{"formula": "TiN", "sg": "Fm3̄m", "case": "ordered alloy with Hf substituting for 1 of 8 Ti atoms, neutral Ti7HfN8 cell of symmetry Fm-3m, in tension along [100], other stresses relaxed", "xc": "r2SCAN", "transverse strain ε_[010] under an applied tensile strain of 13.8% [%]": -2.0, "transverse strain ε_[010] under an applied tensile strain of 15% [%]": -2.1, "transverse strain ε_[010] under an applied tensile strain of 17.5% [%]": -2.4}
{"formula": "a Si vacancy near the interface of nitrided SiO2 on Si0.75Ge0.25(110) strained to Si", "case": "2.7 Å into the Si0.75Ge0.25 from interface 1, at a site bonded to 2 Ge + 2 Si", "xc": "r2SCAN", "remark": "one site in one model; one charge is only metastable; a nearby site is lower; a lower state of another sort isn't counted; includes a wider rearrangement of the stack; its rebonding leaves an atom further out short of a bond; not converged with the cell's size; the same calculation in HSE06 missed its lab check", "thermodynamic charge-state transition energy (+2/+1) from the valence band top of Si₀.₇₅Ge₀.₂₅ [eV]": -0.65}
{"formula": "zinc-blende GaAs", "sg": "F4̄3m", "case": "S-Ga pair (S_As–Ga_As), Cs-symmetric defect, net charge +1", "xc": "PBEsol at r²SCAN's lattice", "remark": "the ground state's spin is unsure", "mean S–Ga distance over 4 neighbors of the defect S atom in a 64-site cell with one k-point [angstrom]": 2.463}
{"formula": "pristine (111) facet of Ni", "case": "ordered monolayer of the thiol C6HF5S (R-SH → RS* + ½ H2, R = pentafluorophenyl)", "xc": "r²SCAN+rVV10 on rev-vdW-DF2 geometries", "remark": "this kind of calculation missed its lab check; at one density or more, a lower structure may have been missed", "most stable coverage by energy per molecule (among 2.75, 3.21 and 3.85) [molecules/nm²]": 3.21}
{"formula": "amorphous multicomponent oxide with In, Ga and Zn cations in a mole ratio of 2:1:3", "case": "O atom (bonded to 2 In and 2 Zn; 2.70 Å from the defect) at an O vacancy holding two H (charge 0; as two H on metals; the missing O was bonded to 4 In; nearest metals In at 2.2 Å, In at 2.3 Å, In at 2.4 Å, In at 2.8 Å and Zn at 3.0 Å)", "xc": "HSE06 on r²SCAN geometries", "remark": "such values missed their lab check; a learned potential made the glass; the sign means little, as η is near 1", "¹⁷O NMR quadrupolar coupling parameter C_Q [MHz]": -3.50}
{"formula": "bare C54-TiSi2(001)", "case": "O atom (in C6MoO5; bonded to C; one of 4 alike) of reacted Mo(CO)6 (split into C6MoO5 (on Si and Ti) and O (on Si and Ti)), coverage 0.64 per nm²", "xc": "r²SCAN on r²SCAN+rVV10 geometries", "remark": "the thin slab distorts; the surface is metastable, as it has a lower form; other products may be lower", "ground-state partial charge on O from Bader analysis [e]": -1.16, "final-state Bader charge of O, including the core-hole charge [e]": -0.75, "Bader electrons gained by the adsorbate upon core-hole creation (overestimates the charge transfer)": 0.70, "highest minus lowest initial-state O 1s core-level shift (CLS) among like atoms [eV]": 0.46}
{"formula": "wurtzite GaN", "sg": "P6₃mc", "case": "vacancy-P pair (V_Ga–P_N), total magnetic moment 0 μB for q = -1 and 1 μB for q = -2", "xc": "DD-r²SCAN", "remark": "the same atoms are lower as another defect; a lower electronic state was found; other motions may carry the capture; such barriers missed their lab check, and real ones can be far lower", "Marcus barrier for valence-band hole capture by the -2 charge state [eV]": 0.48}
{"formula": "gas-phase dissociation GaMe2(iPr-amd) → GaMe(iPr-amd) + CH3", "case": "iPr-amd: N,N'-diisopropylacetamidinato", "xc": "PBE0-D3(BJ)//ωB97X-D3(BJ)", "remark": "not checked against measurements", "bond dissociation energy (BDE) at 0 K [eV]": 3.24}